First-principles data

Q: What does a hydrogen-like model (on r2SCAN+rVV10's band mass) give for a Mg interstitial (Mg_i) in Bi3Te2S (P-3m1, No. 164) (remark: a hydrogen-like estimate)?
A: The donor transition level below the conduction band minimum is 0.00 eV and the depth of the deepest CTL from the closest band edge is 0.00 eV.

Task: estimate the a hydrogen-like model (on r2SCAN's band mass) result for a H interstitial (H_i) in BeZnGe2As4 (I-42m, No. 121) (remark: a hydrogen-like estimate).
Answer: donor transition level below the conduction band minimum 0.01 eV and depth of the deepest CTL from the closest band edge 0.01 eV

Task: estimate the r2SCAN, against HSE06's band edges result for a N atom occupying an O lattice site (N_O) in La3Sb5O12 (I-43m, No. 217).
Answer: donor transition level below the conduction band minimum 2.90 eV, energy depth of the deepest N-related level 1.60 eV and acceptor charge transition level referenced to the VBM 1.60 eV

Task: estimate the r2SCAN, against HSE06's band edges result for a Nb atom occupying a W lattice site (Nb_W) in lithium lanthanum tungstate (P-1, No. 2).
Answer: donor transition level below the conduction band minimum 3.52 eV, depth of the deepest CTL from the closest band edge 1.53 eV, acceptor charge transition level referenced to the VBM 1.53 eV, defect capture barrier Eb (classical) 0.75 eV and acceptor-related emission peak energy 2.13 eV

Q: What does r2SCAN, against HSE06's band edges give for an As interstitial (As_i) in ordered Ga0.5Al1.5O3 (R-3, No. 148)?
A: The donor transition level below the conduction band minimum is 1.72 eV, the acceptor charge transition level referenced to the VBM is 5.16 eV and the depth of the deepest CTL from the closest band edge is 2.57 eV.

Task: estimate the r2SCAN, against HSE06's band edges result for a Lu atom occupying a Pa lattice site (Lu_Pa) in Li3PaS4 (P2/c, No. 13).
Answer: donor transition level below the conduction band minimum 2.15 eV, acceptor charge transition level referenced to the VBM 1.17 eV, defect-related photoluminescence (PL) peak energy 1.21 eV and defect capture barrier Eb (classical) 0.57 eV

Task: estimate the r2SCAN+rVV10, against HSE06's band edges result for a Co interstitial (Co_i) in Cu2HgSiTe2Se2 (C2, No. 5).
Answer: donor transition level below the conduction band minimum 0.06 eV and depth of the deepest CTL from the closest band edge 0.06 eV

Q: What does r2SCAN, against HSE06's band edges give for a F interstitial (F_i) in rock-salt zinc(II) oxide?
A: The donor transition level below the conduction band minimum is 0.56 eV, the acceptor charge transition level referenced to the VBM is 2.17 eV and the depth of the deepest CTL from the closest band edge is 0.56 eV.

Task: estimate the r2SCAN, against HSE06's band edges result for a Co interstitial (Co_i) in strontium orthogermanate (Pna21, No. 33).
Answer: donor transition level below the conduction band minimum 1.27 eV, acceptor charge transition level referenced to the VBM 4.44 eV and depth of the deepest CTL from the closest band edge 2.56 eV

Q: What does r2SCAN, against HSE06's band edges give for a Fe atom occupying a Ga lattice site (Fe_Ga) in ordered Ga0.25Al0.75N (Pm, No. 6)?
A: The donor transition level below the conduction band minimum is 4.00 eV, the acceptor charge transition level referenced to the VBM is 3.63 eV and the depth of the deepest CTL from the closest band edge is 1.30 eV.

Task: estimate the r2SCAN, against HSE06's band edges result for a Cu interstitial (Cu_i) in Ca4GeN4 (P21/c, No. 14).
Answer: donor transition level below the conduction band minimum 0.31 eV, acceptor charge transition level referenced to the VBM 2.15 eV and depth of the deepest CTL from the closest band edge 0.31 eV

Q: What does r2SCAN+rVV10, against HSE06's band edges give for a Tl atom occupying a Zn lattice site (Tl_Zn) in CdZn2Se3 (Cc, No. 9)?
A: The donor transition level below the conduction band minimum is 0.59 eV, the depth of the deepest CTL from the closest band edge is 0.59 eV, the defect-related photoluminescence (PL) peak energy is 1.02 eV and the defect capture barrier Eb (classical) is 0.57 eV.

Task: estimate the r2SCAN, against HSE06's band edges result for interstitial Li in Li2TaNbO6 (R3).
Answer: donor transition level below the conduction band minimum 0.66 eV and depth of the deepest CTL from the closest band edge 0.66 eV

Q: What does r2SCAN, against HSE06's band edges give for a Cu atom occupying a Ti lattice site (Cu_Ti) in Sr2Ti3O8 (C2/m, No. 12)?
A: The donor transition level below the conduction band minimum is 3.21 eV, the acceptor charge transition level referenced to the VBM is 1.55 eV and the depth of the deepest CTL from the closest band edge is 1.82 eV.

Task: estimate the r2SCAN, against HSE06's band edges result for a Tc atom occupying a Ta lattice site (Tc_Ta) in calciotantite (CaTa4O11).
Answer: donor transition level below the conduction band minimum 2.74 eV, acceptor charge transition level referenced to the VBM 2.65 eV and depth of the deepest CTL from the closest band edge 2.46 eV

Q: What does r2SCAN+rVV10, against HSE06's band edges give for Ag on Pb's site in beta-PbO (Pbcm)?
A: The donor transition level below the conduction band minimum is 2.12 eV, the acceptor charge transition level referenced to the VBM is 0.99 eV and the depth of the deepest CTL from the closest band edge is 0.99 eV.

Q: What does r2SCAN, against HSE06's band edges give for a Cu interstitial (Cu_i) in 2H-silicon carbide?
A: The donor transition level below the conduction band minimum is 0.20 eV and the depth of the deepest CTL from the closest band edge is 0.20 eV.

Q: What does a hydrogen-like model (on r2SCAN's band mass) give for a H interstitial (H_i) in chalcopyrite cadmium germanium arsenide (remark: a hydrogen-like estimate)?
A: The donor transition level below the conduction band minimum is 0.00 eV and the depth of the deepest CTL from the closest band edge is 0.00 eV.

Task: estimate the r2SCAN, against HSE06's band edges result for the N self-interstitial (N_i) in YTa3N6 (P21/m, No. 11).
Answer: donor transition level below the conduction band minimum 0.52 eV, acceptor charge transition level referenced to the VBM 0.77 eV and depth of the deepest CTL from the closest band edge 0.52 eV

Task: estimate the r2SCAN, against HSE06's band edges result for an O monovacancy (V_O) in Lu3TaO7 (C2221, No. 20).
Answer: donor transition level below the conduction band minimum 1.37 eV and depth of the deepest CTL from the closest band edge 1.37 eV

Q: What does r2SCAN, against HSE06's band edges give for Pb on Se's site in Ag2HgSiSeS3 (Cm)?
A: The donor transition level below the conduction band minimum is 0.75 eV and the depth of the deepest CTL from the closest band edge is 0.59 eV.

Task: estimate the r2SCAN, against HSE06's band edges result for a Cr atom occupying a Na lattice site (Cr_Na) in NaB3 (P4/mbm, No. 127).
Answer: donor transition level below the conduction band minimum 0.73 eV and depth of the deepest CTL from the closest band edge 0.73 eV

Q: What does r2SCAN, against HSE06's band edges give for a F interstitial (F_i) in LiNbO3-type zinc metastannate (R3c, No. 161)?
A: The donor transition level below the conduction band minimum is 1.33 eV, the depth of the deepest CTL from the closest band edge is 1.33 eV and the acceptor charge transition level referenced to the VBM is 1.82 eV.

Q: What does r2SCAN, against HSE06's band edges give for a Sr atom occupying a La lattice site (Sr_La) in weberite-type La3TaO7?
A: The donor transition level below the conduction band minimum is 4.33 eV, the acceptor charge transition level referenced to the VBM is 0.83 eV and the depth of the deepest CTL from the closest band edge is 0.83 eV.

Task: estimate the r2SCAN, against HSE06's band edges result for Ir on Ta's site in Li5TaO5 (C2/m).
Answer: donor transition level below the conduction band minimum 3.54 eV, acceptor charge transition level referenced to the VBM 2.70 eV, depth of the deepest CTL from the closest band edge 2.67 eV, defect-related photoluminescence (PL) peak energy 1.75 eV and defect capture barrier Eb (classical) 0.81 eV

Task: estimate the r2SCAN, against HSE06's band edges result for a Ge atom occupying a S lattice site (Ge_S) in AgHg2BS4 (Pmn21, No. 31).
Answer: donor transition level below the conduction band minimum 0.73 eV, acceptor charge transition level referenced to the VBM 1.32 eV and depth of the deepest CTL from the closest band edge 0.73 eV

Task: estimate the r2SCAN, against HSE06's band edges result for Mn on Si's site in MgZnSi2As4 (I-4).
Answer: donor transition level below the conduction band minimum 1.57 eV, acceptor charge transition level referenced to the VBM 0.54 eV, depth of the deepest CTL from the closest band edge 0.70 eV, defect-related photoluminescence (PL) peak energy 1.04 eV and defect capture barrier Eb (classical) 3.44 eV

Task: estimate the r2SCAN, against HSE06's band edges result for a Sc atom occupying a Ti lattice site (Sc_Ti) in Sr4Ti3O10 (I4/mmm, No. 139).
Answer: donor transition level below the conduction band minimum 3.09 eV, acceptor charge transition level referenced to the VBM 0.42 eV and depth of the deepest CTL from the closest band edge 0.42 eV

Q: What does r2SCAN, against HSE06's band edges give for a N interstitial (N_i) in Cu2CdSiSe4 (Pmn21, No. 31)?
A: The donor transition level below the conduction band minimum is 1.18 eV, the acceptor charge transition level referenced to the VBM is 0.95 eV and the depth of the deepest CTL from the closest band edge is 0.62 eV.

Q: What does r2SCAN, against HSE06's band edges give for a vanadium atom occupying a Ti lattice site in pre-perovskite PTO?
A: The donor transition level below the conduction band minimum is 1.35 eV, the acceptor charge transition level referenced to the VBM is 2.84 eV and the depth of the deepest CTL from the closest band edge is 1.35 eV.

Task: estimate the r2SCAN+rVV10, against HSE06's band edges result for a Mo atom occupying a Cu lattice site (Mo_Cu) in ordered CuGaTe1.5S0.5 (C2, No. 5).
Answer: donor transition level below the conduction band minimum 0.56 eV, acceptor charge transition level referenced to the VBM 0.96 eV, depth of the deepest CTL from the closest band edge 0.56 eV, defect-related photoluminescence (PL) peak energy 0.76 eV and defect capture barrier Eb (classical) 0.93 eV

Q: What does a hydrogen-like model (on r2SCAN's band mass) give for a Mg interstitial (Mg_i) in Zn2GaO2N (Cmc21, No. 36) (remark: a hydrogen-like estimate)?
A: The donor transition level below the conduction band minimum is 0.03 eV and the depth of the deepest CTL from the closest band edge is 0.11 eV.